At the r2SCAN level, SnTiMg₂ (space group P4/mmm, no. 123) shows a quadrupole coupling size (Ti) of 17.4 MHz, a highest NQR line (Ti) of 3.73 MHz, a field gradient Vzz (Sn) of 7.35 ×10²¹ V/m² and a field gradient's asymmetry (Sn) of 0.18. According to r2SCAN+rVV10, TcTl₂Br₂Cl₄ (space group I4/mmm, no. 139) has a mean electron effective mass of 2.70 electron masses. According to r2SCAN+U+rVV10, CrIn₂KCl₆ (space group P2₁/c, no. 14) has a nearest neighbours (Cr–Cl) of 2.36 Å, a nearest neighbours (In–Cl) of 3.02 Å and a nearest neighbours (K–Cl) of 3.03 Å. According to r2SCAN, Ti₄Ag₃SrO₁₂ (space group Im3̄, no. 204) has an electron density of states mass of 4.6 m_e, an effective density of conduction states at 300 K of 2.5e+20 per cm³, a distance to the next conduction band of its spin of 0.05 eV, a hole mass of 2.5 m_e, a hole density of states mass of 6.2 m_e and an effective density of valence states at 300 K of 3.8e+20 per cm³. According to r2SCAN+SOC, anhydrite II (calcium sulfate) has a r2SCAN gap with the coupling of 6.92 eV. At the r2SCAN+rVV10 level, RbTlSe₂H₂ (space group I4/m, no. 87) shows a formation energy of -0.5 eV per atom. According to r2SCAN, Al₆Zn₇ (space group R3̄m, no. 166) has a permittivity at 633 nm (ε1) of -54 and a permittivity at 633 nm (ε2) of 22. At the r2SCAN+U level, Cu₂BiF₈ (space group I222, no. 23) shows a mean Bader charge (Bi) of 2.57 e, a mean Bader charge (Cu) of 1.45 e and a mean Bader charge (F) of -0.68 e. According to r2SCAN, CoMn₇ (space group Im3̄m, no. 229) has a shear modulus of 58.2 GPa, a Young's modulus of 143 GPa, a Poisson ratio of 0.23, a density of 6.61 g/cm³, a hydrostatic bulk modulus of 89.4 GPa and a universal anisotropy index of 2.1. According to r2SCAN, GaCu₂Zr₂ (space group Immm, no. 71) has a width of hyperbolic range of 0.00 eV and a mean interband ε2 from 800 to 2500 nm of 40. At the r2SCAN+U level, CoCaTeO₆ (space group C2, no. 5) shows a mean electron effective mass of 21.00 electron masses. At the r2SCAN level, DyKRb₂F₆ (space group P2₁/c, no. 14) shows an electron density of states mass of 0.54 m_e, an effective density of conduction states at 300 K of 9.8e+18 per cm³, a distance to the next conduction band of 1.77 eV, a hole mass of 48 m_e, a hole density of states mass of 33 m_e and an effective density of valence states at 300 K of 4.7e+21 per cm³. According to r2SCAN+rVV10, C₂₂H₂₄N₆O₁₂Zn₂ (space group P1̄, no. 2) has an electron mass within layers of 12 m_e, an electron density of states mass of 10 m_e, an effective density of conduction states at 300 K of 8.1e+20 per cm³, a distance to the next conduction band of 0.01 eV, a hole mass of 36 m_e and a hole mass within layers of 34 m_e. According to r2SCAN, Ni₆La₁₂Si (space group Im3̄, no. 204) has a states at the Fermi level of 1.03 per eV per atom. At the r2SCAN level, La2Pd4AgP3 (space group P-4m2) shows an electrons per atom (filled shells, Ag 4d) of 9.8, a band centre from the Fermi level (filled shells, Ag 4d) of -5.12 eV, an electrons per atom (filled shells, P 3p) of 3.7 and a band centre from the Fermi level (filled shells, P 3p) of -3.80 eV. At the r2SCAN+U level, MnTi₄P₆O₂₄ (space group R3̄, no. 148) shows an electrons per atom (filled shells, Mn 3d) of 5.1, a band centre from the valence band top (filled shells, Mn 3d) of -1.96 eV, an electrons per atom (filled shells, Ti 3d) of 1.9, a band centre from the valence band top (filled shells, Ti 3d) of -4.15 eV, an electrons per atom (filled shells, P 3p) of 1.0 and a band centre from the valence band top (filled shells, P 3p) of -5.43 eV. According to r2SCAN+rVV10, C₂₄H₂₀Mn₃N₁₀O₁₀ (space group P1̄, no. 2) has an elastic constant (C11) of 23.7 GPa, an elastic constant (C12) of 10.0 GPa, an elastic constant (C13) of 14.7 GPa, an elastic constant (C22) of 39.0 GPa, an elastic constant (C23) of 15.2 GPa and an elastic constant (C33) of 59.4 GPa. At the r2SCAN+U level, MnSr₂O₃Cl (space group P4/nmm, no. 129) shows a field gradient Vzz (Mn) of -3.86 ×10²¹ V/m², a field gradient's asymmetry (Mn) of 0.00, a quadrupole coupling size (Mn) of 30.8 MHz, a highest NQR line (Mn) of 9.25 MHz, a field gradient Vzz (Cl) of 0.24 ×10²¹ V/m² and a field gradient's asymmetry (Cl) of 0.00. According to r2SCAN, Zr5CoSb3 (space group P63/mcm) has a formation energy of -0.7 eV per atom. At the r2SCAN level, Co₂RbAs₂ (space group I4/mmm, no. 139) shows a reflectance (450 nm) of 37 %, a reflectance (550 nm) of 34 %, a reflectance (633 nm) of 49 % and a reflectance (650 nm) of 49 %. At the r2SCAN level, FeSb2 (space group I4/mcm) shows a states at the Fermi level of 0.45 per eV per atom. At the r2SCAN+SOC level, ZnPbNa₂F₈ (space group Cmmm, no. 65) shows a r2SCAN gap with the coupling of 2.63 eV. At the r2SCAN level, Y2FeNi3P4 (space group P-4m2) shows a mean Bader basin volume (Y) of 14.0 Å³, a mean Bader basin volume (Fe) of 11.9 Å³, a mean Bader basin volume (Ni) of 12.0 Å³ and a mean Bader basin volume (P) of 16.8 Å³. At the r2SCAN level, Al₂Ru₂LaB (space group P4/mmm, no. 123) shows a unscreened plasma energy of free electrons of 3.06 eV, a least unscreened plasma energy over polarisations of 2.76 eV, a lowest plasmon of 14.82 eV, a sunlight absorbed by an opaque piece of 51 %, a daylight through a 10 nm film of 34 % and a width of hyperbolic range of 0.00 eV.